A substitutional Rh impurity at the Ge site in Ge$_4$Se$_3$S [P$\bar{1}$, no. 2] (ordered alloy, Wyckoff position 2i with 1 S and 2 Se neighbors at an average distance of 2.53 Å) was studied in DD-RSH-CAM (remark: a charge may not be stable), where its lowest stable charge equals -3 e.
Au at an interstitial site in rutile germanium(IV) oxide [P4$_2$/mnm, no. 136] was studied in DFT-HSE06 (remark: a lower state may be missing; this method missed its lab check), where its lowest stable charge equals 0.00 e.
Within DD-RSH-CAM, interstitial Ar in Si2CN4 [Aea2] (remark: the carriers may be the host's own; a lower state may be missing; a charge may not be stable; this method missed its lab check) is found to have a lowest stable charge of -4 e.
Interstitial Cl in orthorhombic Sb2Se3 [Pnma] was studied in r2SCAN+rVV10 with HSE06 band edges (remark: a lower state may be missing; a further charge may be stable), where its lowest stable charge equals -1 e.
A substitutional Pt impurity at the Mg site in MgZnSe$_2$ [P$\bar{4}$m2, no. 115] (alloy with ordered site occupancies) was studied in DD-RSH-CAM, where its lowest stable charge equals -2 e.
A substitutional Sr impurity at the Zr site in hafnium zirconate [P2$_1$, no. 4] (alloy with ordered site occupancies) was studied in r2SCAN with HSE06 band edges, where its lowest stable charge equals -2 e.
A substitutional K impurity at the Al site in In$_3$AlAs$_4$ [P$\bar{4}$3m, no. 215] (alloy with ordered site occupancies) was studied in r2SCAN+rVV10 with HSE06 band edges, where its lowest stable charge equals -2 e.
Zn at an interstitial site in GaAl$_3$P$_4$ [P$\bar{4}$3m, no. 215] (alloy with ordered site occupancies) was studied in DD-RSH-CAM (remark: a further charge may be stable; a lower state may be missing; the guest may have taken a host atom's site; this method missed its lab check), where its lowest stable charge equals 0.00 e.
Within r2SCAN with HSE06 band edges, a substitutional Rh impurity at the Zr site in baddeleyite (zirconium(IV) oxide) (remark: a further charge may be stable; a charge may not be stable) is found to have a lowest stable charge of -5 e.
Within DFT-HSE06, a substitutional Au impurity at the Sc site in ScAl$_7$N$_8$ [Cm, no. 8] (alloy with ordered site occupancies) is found to have a lowest stable charge of -2 e.
Within DFT-HSE06, Au on B's site in cubic BAs [F-43m] (remark: a charge may not be stable) is found to have a lowest stable charge of -2 e.
Within DFT-HSE06, Nb on Cd's site in zinc-blende CdTe [F-43m] is found to have a lowest stable charge of 0.00 e.
Ar at an interstitial site in dizinc stannate [P4$_1$22, no. 91] was studied in DD-RSH-CAM (remark: the carriers may be the host's own; a lower state may be missing; a further charge may be stable; this method missed its lab check), where its lowest stable charge equals 0.00 e.
Within DFT-HSE06, Er on Mg's site in rutile MgF2 [P42/mnm] (remark: a lower state may be missing; a charge may not be stable; a further charge may be stable; this method missed its lab check) is found to have a lowest stable charge of -1 e.
A substitutional W impurity at the Hf site in baddeleyite-type hafnium(IV) oxide was studied in r2SCAN with HSE06 band edges (remark: a charge may not be stable; a further charge may be stable), where its lowest stable charge equals -4 e.